Task: estimate the r2SCAN result for TiBN2 (P2_1).
Answer: enthalpy of formation -1.6 eV per atom

Task: estimate the r2SCAN+U+rVV10 result for FeTiSnO6 (P2/m).
Answer: enthalpy of formation -2.2 eV per atom

Task: estimate the r2SCAN result for In2NbO3 (P1).
Answer: enthalpy of formation -1.9 eV per atom

Task: estimate the r2SCAN+rVV10 result for As2TeS2 (P4/mbm).
Answer: enthalpy of formation 0.0 eV per atom

Q: What does r2SCAN+rVV10 give for ScBi3As4 (C2)?
A: The enthalpy of formation is -0.4 eV per atom.

Q: What does r2SCAN give for La5YGe4 (Cc)?
A: The enthalpy of formation is -0.9 eV per atom.

Task: estimate the r2SCAN result for SrCd2O3 (C2/m).
Answer: enthalpy of formation -1.8 eV per atom

Q: What does r2SCAN give for La2Ti2O7 (Cmc21)?
A: The enthalpy of formation is -3.6 eV per atom.

Q: What does r2SCAN give for Li2Nb3O3 (Amm2)?
A: The enthalpy of formation is -1.9 eV per atom.

Task: estimate the r2SCAN result for LaAl4Si3 (R-3).
Answer: enthalpy of formation -0.2 eV per atom

Task: estimate the r2SCAN result for Sr2AlSbO5 (Pna2_1).
Answer: enthalpy of formation -2.7 eV per atom

Task: estimate the r2SCAN result for B2 MgPd.
Answer: enthalpy of formation -0.7 eV per atom

Task: estimate the HSEsol result for LiGaGeSe4 (I-4).
Answer: enthalpy of formation -0.7 eV per atom

Q: What does r2SCAN give for BeB4O6(OH)2 (P2_1)?
A: The enthalpy of formation is -2.3 eV per atom.

Q: What does r2SCAN give for V6ZnSn (Pmm2) (non-spin-polarized)?
A: The enthalpy of formation is 0.1 eV per atom.

Q: What does r2SCAN give for Ag2OF (P2_1/c)?
A: The enthalpy of formation is -0.6 eV per atom.

Q: What does r2SCAN+U give for Sr3Cu2Tc3O10 (P-1)?
A: The enthalpy of formation is -2.1 eV per atom.

Task: estimate the r2SCAN+rVV10 result for BiAsTeSe2 (R3m).
Answer: enthalpy of formation -0.2 eV per atom

Task: estimate the r2SCAN result for MnP-type VS (non-spin-polarized).
Answer: enthalpy of formation -1.0 eV per atom
Measurements on VS (phase not stated) find a formation enthalpy of -188 kJ/mol (298 K).

Q: What does r2SCAN give for RaAt2 (Fm-3m)?
A: The enthalpy of formation is -1.8 eV per atom.

Q: What does r2SCAN give for ordered In0.5Al1.5S3 (P3_1)?
A: The enthalpy of formation is -1.1 eV per atom.

Task: estimate the r2SCAN result for Zr2WN4 (Fd-3m).
Answer: enthalpy of formation -1.2 eV per atom

Task: estimate the r2SCAN result for LiMnCuGa (F-43m).
Answer: enthalpy of formation -0.2 eV per atom

Task: estimate the r2SCAN result for Li7NiPd12B4 (R3).
Answer: enthalpy of formation -0.4 eV per atom

Task: estimate the r2SCAN result for BaLaFe4As4 (P4/mmm).
Answer: enthalpy of formation -0.7 eV per atom

Task: estimate the r2SCAN result for Ta5B3 (I4/mmm).
Answer: enthalpy of formation -0.4 eV per atom

Q: What does r2SCAN give for ScOsO4 (P21212)?
A: The enthalpy of formation is -2.2 eV per atom.

Q: What does r2SCAN give for SrMo2O4 (P-1)?
A: The enthalpy of formation is -2.3 eV per atom.

Task: estimate the r2SCAN result for CrGa4Ge (I4/mcm).
Answer: enthalpy of formation 0.1 eV per atom

Task: estimate the r2SCAN result for AlV14N15 (R-3m).
Answer: enthalpy of formation -1.3 eV per atom

Task: estimate the r2SCAN+rVV10 result for B2H2F8 (C2/m).
Answer: enthalpy of formation -2.5 eV per atom

Q: What does r2SCAN+U+rVV10 give for Mo2OBr2 (C2/m)?
A: The enthalpy of formation is -0.8 eV per atom.